Computed values

DD-PBE0 gives N on O's site in amorphous In-Ga oxide (In:Ga = 2:1) (at an O site originally bonded to Ga at 1.85 Å, In at 2.07 Å, In at 2.11 Å, Fermi level at the conduction band minimum, against ½N2 and ½O2) (remark: a learned potential made the glass; not checked against measurements, and a related check on crystals missed; one site in one model; may include the glass's own relaxation) a formation energy (charge +1) of 6.27 eV and a formation energy (charge -1) of 3.89 eV.
r²SCAN predicts that F on O's site in amorphous In-Ga oxide (In:Ga = 3:1) (at an O site originally bonded to Ga at 1.97 Å, In at 2.12 Å, In at 2.19 Å, In at 2.32 Å, Fermi level at the conduction band minimum, against ½F2 and ½O2) (remark: a learned potential made the glass; not checked against measurements; one site in one model; in a larger cell the conduction band may take its electrons) has a formation energy (charge -1) of 0.92 eV.